Computed values

- extra Cl atom at an interstitial site in an amorphous HfO$_{2}$ stack between TiN(001) electrodes, O-enriched by 5.2 per nm², 2.3 Å from the outermost atomic plane of the electrode at interface 1, 8.6×10¹³ cm⁻²: r2SCAN (remark: one site in one model; the defect moves or rebonds away from this site; includes a wider rearrangement of the stack; only its sign was checked against measurements) electron Schottky barrier shift (positive if the effective work function rises) -0.18 eV